Computed values

Calculations on the gas-phase reaction Al(C2H5)2(CH3) → Al(C2H5)2 + CH3 with a collision-limit estimate on ωB97M(2)//PBE0-D3(BJ) with Lindemann falloff (remark: not checked against measurements) yield a log10 of an upper bound on the rate constant in s⁻¹ at 300 °C, in 100 Pa of N2 of -14.3.
With a collision-limit estimate on CCSD(T)//PBE0-D3(BJ) with Lindemann falloff, we obtain for the gas-phase reaction AlH2(dmap) → AlH2 + dmap (dmap: 1-dimethylamino-2-propoxide) (remark: not checked against measurements) a log10 of an upper bound on the rate constant in s⁻¹ at 300 °C, in 100 Pa of N2 of -33.9.
Calculations on the gas-phase reaction AlH2I → AlHI + H with a collision-limit estimate on PBE0-D3(BJ) with Lindemann falloff (remark: not checked against measurements) yield a log10 of an upper bound on the rate constant in s⁻¹ at 300 °C, in 100 Pa of N2 of -17.3.
Calculations on the gas-phase reaction NO → N + O with a collision-limit estimate on CCSD(T)//PBE0-D3(BJ) with Lindemann falloff (remark: not checked against measurements) yield a log10 of an upper bound on the rate constant in s⁻¹ at 300 °C, in 100 Pa of N2 of -48.4.
Calculations on the gas-phase reaction Al(dmap)(CH3)2 → Al(dmap)(CH3) + CH3 (dmap: 1-dimethylamino-2-propoxide) with a collision-limit estimate on r2SCAN-D4//PBE0-D3(BJ) with Lindemann falloff (remark: not checked against measurements) yield a log10 of an upper bound on the rate constant in s⁻¹ at 300 °C, in 100 Pa of N2 of -12.2.
Calculations on the gas-phase reaction Al(Me-amd)Cl2 → AlCl2 + Me-amd (Me-amd: N,N'-dimethylacetamidinate) with a collision-limit estimate on r2SCAN-D4//PBE0-D3(BJ) with Lindemann falloff (remark: not checked against measurements) yield a log10 of an upper bound on the rate constant in s⁻¹ at 300 °C, in 100 Pa of N2 of -24.8.
With a collision-limit estimate on r2SCAN-D4//PBE0-D3(BJ) with Lindemann falloff, we obtain for the gas-phase reaction CH3N(CH3)CH2CH2NCH2 → CH3N(CH2)CH3 + CH2NCH2 (remark: not checked against measurements) a log10 of an upper bound on the rate constant in s⁻¹ at 300 °C, in 100 Pa of N2 of -2.1.
With a collision-limit estimate on ωB97M(2)//PBE0-D3(BJ) with Lindemann falloff, we obtain for the gas-phase reaction cyclo[CH(CH3)CH2CH2CH2CH2CH2] → cyclo[CH2CH2CH2CH2CH2CH] + CH3 (remark: not checked against measurements) a log10 of an upper bound on the rate constant in s⁻¹ at 300 °C, in 100 Pa of N2 of -15.2.
With a collision-limit estimate on r2SCAN-D4//PBE0-D3(BJ) with Lindemann falloff, we obtain for the gas-phase reaction Al(CH3)F2 → AlF2 + CH3 (remark: not checked against measurements) a log10 of an upper bound on the rate constant in s⁻¹ at 300 °C, in 100 Pa of N2 of -12.9.
Calculations on the gas-phase reaction WO2Cl2 → WO2Cl + Cl with a collision-limit estimate on ωB97M-V//PBE0-D3(BJ) with Lindemann falloff (remark: not checked against measurements) yield a log10 of an upper bound on the rate constant in s⁻¹ at 300 °C, in 100 Pa of N2 of -23.5.
With a collision-limit estimate on r2SCAN-D4//PBE0-D3(BJ) with Lindemann falloff, we obtain for the gas-phase reaction Al(CH3CH(CH2)CH3)2(CH3) → Al(CH3CH(CH2)CH3)(CH3CHCH2)(CH3) + CH3 (remark: not checked against measurements) a log10 of an upper bound on the rate constant in s⁻¹ at 300 °C, in 100 Pa of N2 of -6.4.
With a collision-limit estimate on CCSD(T)//PBE0-D3(BJ) with Lindemann falloff, we obtain for the gas-phase reaction Al(CH3CH2CH2CH2)(CH3)2 → Al(CH3CH2CH2CH2)(CH3) + CH3 (remark: not checked against measurements) a log10 of an upper bound on the rate constant in s⁻¹ at 300 °C, in 100 Pa of N2 of -13.3.
Calculations on the gas-phase reaction SiI3CH2CHCH2 → CH2CHCH2 + SiI3 with a collision-limit estimate on ωB97M-V//PBE0-D3(BJ) with Lindemann falloff (remark: not checked against measurements) yield a log10 of an upper bound on the rate constant in s⁻¹ at 300 °C, in 100 Pa of N2 of -7.6.
Calculations on the gas-phase reaction Ru(CH3)Cp(CO)2 → RuCp(CO)2 + CH3 with a collision-limit estimate on ωB97M(2)//PBE0-D3(BJ) with Lindemann falloff (remark: not checked against measurements) yield a log10 of an upper bound on the rate constant in s⁻¹ at 300 °C, in 100 Pa of N2 of -3.8.
Calculations on the gas-phase reaction CHCCHCCCHCHO → CHCCHCCCH + HCO with a collision-limit estimate on r2SCAN-D4//PBE0-D3(BJ) with Lindemann falloff (remark: not checked against measurements) yield a log10 of an upper bound on the rate constant in s⁻¹ at 300 °C, in 100 Pa of N2 of -9.4.
Calculations on the gas-phase reaction Hacac → CH3C(OH)CHCO + CH3 (Hacac: acetylacetone (enol)) with a collision-limit estimate on ωB97M(2)//PBE0-D3(BJ) with Lindemann falloff (remark: not checked against measurements) yield a log10 of an upper bound on the rate constant in s⁻¹ at 300 °C, in 100 Pa of N2 of -15.9.